formula, case, theory, remark, vacancy-mediated migration barrier into an adjacent Zr vacancy [eV], "Q − Q_self for the vacancy hop, with Zr as the self-diffusing atom (barrier difference less binding) [eV]"
In substituting for Zr in amorphous ZrB2, avg. over sites, PBEsol on r2SCAN geometries, not checked against measurements; a learned potential made the glass; some hops end in hardly any well; only 2 sites gave a value; sites were chosen for an easy hop of the host's atom, 0.46, -1.29